Computed values

elemental bismuth (Bi) in R-3c (nonmagnetic calculation) was studied in r²SCAN+rVV10, where its formation energy equals 0.1 eV per atom. Within r²SCAN+rVV10, Mn2Au3Sb3 in Imm2 is found to have a formation energy of -0.2 eV per atom. Within DFT-r2SCAN, BaGe2P2 in P42mc is found to have a formation energy of -0.6 eV per atom. LaIn3O6 in P21/c was studied in DFT-r2SCAN, where its formation energy equals -2.3 eV per atom. Within DFT-r2SCAN, ordered Sc0.2In0.8N in P3m1 is found to have a formation energy of -0.5 eV per atom. Pd5Hg3Cd5S3 in Pmmm was studied in r²SCAN+rVV10, where its formation energy equals -0.4 eV per atom. Within DFT-r2SCAN, Gd3YHf3O11 in P1 is found to have a formation energy of -3.6 eV per atom. AuGa3O6 in P4/mbm was studied in DFT-r2SCAN, where its formation energy equals -1.5 eV per atom. Within DFT-r2SCAN, La4Zn5P in P2/m is found to have a formation energy of -0.6 eV per atom. Within r²SCAN+U+rVV10, copper(II) metasilicate (CuSiO3) in P-1 is found to have a formation energy of -2.1 eV per atom. Within DFT-r2SCAN, CoInSn2 in Aea2 is found to have a formation energy of 0.1 eV per atom. Within r²SCAN+U, ordered Sr0.5Ca3.5V3O7 in R-3 is found to have a formation energy of -2.7 eV per atom. BiNbO5 in P31 was studied in r²SCAN+rVV10, where its formation energy equals -1.9 eV per atom. MgCr2Te4 in Fd-3m was studied in HSE06+D3, where its formation energy equals -0.7 eV per atom. Within DFT-r2SCAN, AgRuTaO5 in P2/m is found to have a formation energy of -1.7 eV per atom. Sc4C3 in I4/mmm was studied in DFT-r2SCAN, where its formation energy equals -0.5 eV per atom. VWNi2 in Pm was studied in DFT-r2SCAN, where its formation energy equals -0.1 eV per atom. LuGa3O6 in R3 was studied in DFT-r2SCAN, where its formation energy equals -2.5 eV per atom. SrCu3 in P-3 was studied in DFT-r2SCAN, where its formation energy equals 0.0 eV per atom. Within DFT-r2SCAN, GaHfN2 in P3m1 is found to have a formation energy of -1.2 eV per atom. HfWO5 in P21/c was studied in r²SCAN+rVV10, where its formation energy equals -3.0 eV per atom. Ga2V2S5 in P-3m1 was studied in DFT-r2SCAN, where its formation energy equals -1.0 eV per atom. Within DFT-r2SCAN, Fe3Sc5O12 in P31m is found to have a formation energy of -3.0 eV per atom. Within r²SCAN+U+rVV10, Bi2CoO5 in Cmc21 is found to have a formation energy of -1.2 eV per atom. Within r²SCAN+U, Ni2MoO5 in P-1 is found to have a formation energy of -1.6 eV per atom. Ti3BC in Cmcm was studied in DFT-r2SCAN, where its formation energy equals -0.7 eV per atom. ScNi4Si3 in Cm was studied in DFT-r2SCAN, where its formation energy equals -0.7 eV per atom. Within r²SCAN+U, LiYVO4 in Pbcm is found to have a formation energy of -3.0 eV per atom. Within r²SCAN+U, NiSc3O6 in R3 is found to have a formation energy of -3.1 eV per atom. Within r²SCAN+U, SrCuCrF6 in P-1 is found to have a formation energy of -3.0 eV per atom. Mn2CuAl3 in P-3m1 (nonmagnetic calculation) was studied in DFT-r2SCAN, where its formation energy equals 0.0 eV per atom. Within DFT-r2SCAN, Ti3Mn4Al in P4/mmm is found to have a formation energy of -0.2 eV per atom.